Simulation summary

crystal & space group & functional & remark & result \\
\hline
Nb4W2Si3Ge & Amm2 & r2SCAN & - & mean atomic volume 15.5 Å³ per atom \\
BaCuZnAl & R3m & PBEsol & - & average DOS within approximately ±0.4 eV of the Fermi level 0.561 states/eV per atom \\
Co5Ir7 & Cmmm & HSE06 & doubtful: the cell isn't fully relaxed & ΔEf -0.04 eV/atom \\
Ti₃VSi₈ & C2 & HISS & - & average DOS within approximately ±0.4 eV of the Fermi level 0.215 states/eV per atom \\